We ran r2SCAN with semicore states on an O atom (bonded to 1 In, 1 Ga and 1 Zn at 1.86 to 2.05 Å) in InGaZnO4 quenched into the amorphous state at 3 K ps⁻¹ (pristine, quenched model 5) (remark: such values missed their lab check; a learned potential made the glass) and found that its ¹⁷O C_Q is 4.62 MHz.